DFT results

| Compound | Space group | Theory | Remark | ΔHf [eV atom⁻¹] |
|---|---|---|---|---|
| HfNbSn2S8 | Pm | MS-PBEl | doubtful: it includes the strain energy of another functional's geometry | -0.74 |
| Y2Cu3Ga2 | C2/m | PBEsol | - | -0.44 |
| Nb8Ir | Fmmm | HSE06 | doubtful: it includes the strain energy of another functional's geometry | -0.23 |
| AgAlSnSe4 | Imma | SCAN | doubtful: it includes the strain energy of another functional's geometry | -0.52 |